amorphous InGaZnO4 (cooled at 270 K/ps), O atom (bonded to 1 In, 2 Ga and 1 Zn at 1.86 to 2.43 Å), defect-free, quenched sample 8 / LAK on r2SCAN geometries (remark: such values missed their lab check; a learned potential made the glass) / quadrupole coupling C_Q of ¹⁷O 3.16 MHz